{"compound": "cubic perovskite TiSrO3", "system": "uniaxial strain ∥ [110]: +2%", "method": "rigid-ion Morse (force field)", "E_strained − E_unstrained [meV/atom]": 3.663, "longitudinal stress in uniaxial tension (+) or compression (−) [GPa]": 4.803}
{"compound": "NiAs-type TiAs", "space_group": "P63/mmc", "system": "+1.6% biaxial strain in the (0001) plane, other dimensions held", "method": "GGA-PBEsol", "remark": "without LO-TO splitting", "highest optical phonon frequency at Γ [cm⁻¹]": 266}
{"compound": "VNb4Se8", "space_group": "P63/mmc, hexagonal", "system": "4 GPa", "method": "GGA-PBEsol", "volume [Å3/atom]": 19}
{"compound": "WTaTe4", "space_group": "P-6m2, hexagonal", "method": "SCAN", "near-Fermi-level density of states (DOS, window half-width ≈ 0.2 eV) [states/eV per atom]": 0.510}